DFT results

We ran GGA-PBE on the tetragonal TaRuN (100) surface (space group #129) (t_film = 4.5 Å) and found that its DOS within ~0.2 eV of E_F is 0.951 states/eV per atom.